SeO3 (Pnna) / HSE06 / calculated band gap 2.81 eV